| formula | symmetry | system | functional | remark | highest zone-center phonon [cm⁻¹] |
|---|---|---|---|---|---|
| Ca2 O3 Zn1 | Pnma | - | rigid-ion Morse (force field) | without LO-TO splitting | 662 |
| Ga5PAs2Sb2 | Imm2 | - | r²SCAN | without LO-TO splitting | 351 |
| Nb2 Ti6 V1 Zn3 | Cmmm | under biaxial strain of +1.2% in the (001) plane | GGA-PBEsol | without LO-TO splitting | 252 |
| Sn1 Ta1 Ti2 | Ama2 | - | MACE-MPA-0 (machine-learned potential) | without LO-TO splitting | 262 |
| Ga1 Hg3 Sr1 | I4mm | -1.5% [100] uniaxial strain | GGA-PBEsol | without LO-TO splitting | 182 |
| As2 Pd1 Pt1 Sr2 | Pc | - | GGA-PBEsol | without LO-TO splitting | 223 |
| Ni1 Sb1 Se1 | Pmn21 | - | PET-OMat-S (machine-learned potential) | without LO-TO splitting | 212 |
| As4 Be1 Si2 Zn1 | I-4 | - | r²SCAN | without LO-TO splitting | 509 |